At the r²SCAN level, Ba₄Mo₁₃O₁₄N₇ (space group P4/mmm, tetragonal) (non-spin-polarized) shows a ΔHf of -1.73 eV per atom.
According to r²SCAN, CoCrO(PO₄) (space group C2/c, monoclinic) has a calculated minimum vertical gap between the valence and conduction bands of 1.70 eV.